[rev-vdW-DF2] CNH2 adsorbate on Ir(111): minimum bond length from adsorbed-species carbon to surface iridium = 2.00 angstrom, C–N bond distance in the adsorbate = 1.35 angstrom, N–H bond distance in the adsorbate = 1.02 angstrom